Computed values

MVS predicts that ordered Zr0.5Ti0.5VN2 (No. 160) has a density of states within about 0.4 eV of the Fermi level of 0.597 states/eV per atom.
HISS predicts that hafnium replacing zirconium in Zr6BI12 (No. 148) (1 out of 12) (remark: doubtful: the average over energy may be far from the value at the Fermi level itself, and can even change the other way) has a density of states within about 0.4 eV of the Fermi level of 0.148 states/eV per atom.